DFT results

Within r²SCAN, Zr2MoZn [P4/mmm, No. 123] is found to have a mean Bader basin volume (Zr) of 15.8 Å³, a mean Bader basin volume (Mo) of 22.7 Å³ and a mean Bader basin volume (Zn) of 20.3 Å³.

Within r²SCAN, ScMg2Ag3 [P4/mmm, No. 123] is found to have a reflectance (450 nm) of 51 %, a reflectance (550 nm) of 63 %, a reflectance (633 nm) of 66 % and a reflectance (650 nm) of 67 %.